Simulation summary

According to RPBE//r2SCAN+rVV10, initially clean amorphous Al2O3 with 5.4 O atoms per nm² each replaced by 2 Cl (periodic surface cell, 1.11 nm² in area) (remark: a rebuilt layer, which a real surface needn't reach; one patch of a glass that a learned potential made) has a change in the vacuum level from the unmodified surface, with potentials aligned deep in the slab of 1.26 eV.
According to RPBE//r2SCAN+rVV10, H-adsorbed Ge(100) (θ = 9.4 H/nm², clean starting surface: p(2×2), buckled dimers) (periodic surface cell, 1.28 nm² in area) (remark: a rebuilt layer, which a real surface needn't reach; r2SCAN+rVV10 missed its lab check on level shifts) has a change in the vacuum level from the unmodified surface, with potentials aligned deep in the slab of -0.07 eV.
According to r2SCAN+rVV10, rearranged bare β-Ga2O3(010) after HCl adsorption to a coverage of 7.3 nm⁻² (periodic surface cell, 1.37 nm² in area) (remark: a rebuilt layer, which a real surface needn't reach) has a change in the vacuum level from the unmodified surface, with potentials aligned deep in the slab of 0.15 eV.
At the rev-vdW-DF2//r2SCAN+rVV10 level, initially bare amorphous HfO2, after adsorbing 7.5 HBr per nm² (1.20 nm² cell) (remark: a rebuilt layer, which a real surface needn't reach; one patch of a glass that a learned potential made) shows a change in the vacuum level from the unmodified surface, with potentials aligned deep in the slab of 1.01 eV.